tetragonal Ni9Ti2Zn [P4/mmm, No. 123], neutral Ti vacancy defect, cell size N_atoms = 48; PBEsol; mean outward displacement of first-shell atoms from the defect site: -0.052 Å; largest displacement of a host atom: 0.064 Å
Ti4GeSb7 [Pm], neutral Sb vacancy (site 3 of 7), 24-atom cell; r²SCAN; mean outward displacement of first-shell atoms from the defect site: 0.046 Å; largest displacement of a host atom: 0.171 Å
trigonal C2N4NbTi5 [P3m1, No. 156], neutral N vacancy defect (site 4 of 4), cell size N_atoms = 48; r²SCAN; mean outward displacement of first-shell atoms from the defect site: 0.054 Å
orthorhombic Al3PtTi2 [Imma, No. 74], neutral Ti vacancy defect (next to 10 Al and 2 Ti), cell size N_atoms = 24; r²SCAN; mean outward displacement of first-shell atoms from the defect site: -0.010 Å; largest displacement of a host atom: 0.050 Å
tetragonal ordered Cd0.8Zn0.2Te [I-4, No. 82], neutral Zn-on-Cd antisite defect, cell size N_atoms = 30; PBEsol; mean outward displacement of first-shell atoms from the defect site: -0.146 Å; largest displacement of a host atom: 0.151 Å
tetragonal MgNiSi3 [I4mm, No. 107], neutral Si vacancy defect (5-fold site), cell size N_atoms = 25; r²SCAN; mean outward displacement of first-shell atoms from the defect site: -0.041 Å; largest displacement of a host atom: 0.228 Å
Y2RhPt5 [Pbam], neutral Pt-on-Rh antisite, 32-atom cell; r²SCAN; mean outward displacement of first-shell atoms from the defect site: 0.013 Å; largest displacement of a host atom: 0.021 Å
YPtZnAl2 [I4mm], neutral Y vacancy, 25-atom cell; r²SCAN; mean outward displacement of first-shell atoms from the defect site: -0.009 Å; largest displacement of a host atom: 0.047 Å
tetragonal Mo4TaW2 [I4mm, No. 107], neutral W vacancy defect (8-fold site), cell size N_atoms = 35; r²SCAN; mean outward displacement of first-shell atoms from the defect site: -0.022 Å; largest displacement of a host atom: 0.032 Å
Ca2Ir3PdGe4 [P-4m2], neutral Pd-on-Ca antisite, 30-atom cell; r²SCAN; mean outward displacement of first-shell atoms from the defect site: -0.033 Å; largest displacement of a host atom: 0.317 Å
tetragonal GeNi2Pt2Si [P4mm, No. 99], neutral Ge-on-Ni antisite defect, cell size N_atoms = 24; r²SCAN; mean outward displacement of first-shell atoms from the defect site: 0.051 Å; largest displacement of a host atom: 0.351 Å
Sc4SbS3 [P63/mmc], neutral Sc-on-Sb antisite, 48-atom cell; r²SCAN; mean outward displacement of first-shell atoms from the defect site: 0.176 Å; largest displacement of a host atom: 0.214 Å